At the r2SCAN level, GaAsO4 (No. 20) shows a minimum optical phonon frequency ω_min at the Γ point (imaginary modes negative) of 66.09 1/cm.
According to HISS, AuMgCu2 (P4/mmm) has a Debye characteristic temperature from elastic data of 278.5 K.
At the PET-MAD-S 1.6 (machine-learned potential) level, BaZnAlSi2 (I-4m2) shows a volume of 21 Å³ per atom.
According to PET-OMat-S (machine-learned potential), Li2Ba2ZrSe5 (C2/m) has an enthalpy of formation of -1.6 eV per atom.
According to PET-MAD-S 1.6 (machine-learned potential), MgCd2Zn3S6 (No. 156) (remark: without LO-TO splitting) has a highest optical phonon frequency at Γ of 398 1/cm.
According to r2SCAN, Zr6NiGa2 (No. 189) (at 6 GPa) has a cell parameter a of 7.701 Å, a lattice parameter c of 3.328 Å, a crystallographic density D_x of 7.242 g/cc, an average nearest-neighbor distance of 2.738 Å, a min. Zr–1NN distance of 2.571 Å and a maximum first-shell bond length around zirconium of 3.328 Å.
At the HSE06 level, In2Al2NP3 (No. 38) shows a volume of 20 Å³ per atom.
According to r2SCAN, ZrTiNi2Ge4 (No. 99) (at 10 GPa) has a volumetric strain of -6.430 %.
According to PBEsol, SrB2SiO6 (No. 148) (remark: doubtful) has a hole effective mass m_h* harmonically averaged over directions of 2.328 m₀.
According to PBEsol, Sn2Si7Ge (No. 8) has a volume of 23 Å³ per atom.
At the HSE06 level, Ca6SSe3Te2 (C2/m) (remark: doubtful) shows an average electron effective mass of 0.36 m₀.
At the PBEsol level, Ba2SrNa (No. 216) (remark: doubtful) shows a ⟨v_F⟩ of 2.479 10⁵ m/s.
At the PBEsol level, Sc3Co6Cd2In (No. 12) shows an enthalpy of formation of -0.1 eV per atom.
According to PET-OMAD-S (machine-learned potential), Ti2Pt2GeC (No. 160) (remark: doubtful: the cell is unstable against strain in DFT) has a c11 of 225.1 GPa, a c12 of 154.2 GPa, a c13 of 137.1 GPa, a c33 of 245.9 GPa and a c44 of -78.36 GPa.
According to LDA, SrTiN2 (No. 166) has a near-Fermi-level density of states (DOS, window half-width ≈ 0.2 eV) of 0.061 states/eV per atom.
At the HSE06 level, MgHfIr2 (No. 225) (remark: without LO-TO splitting) shows a highest optical phonon frequency at Γ of 315 1/cm.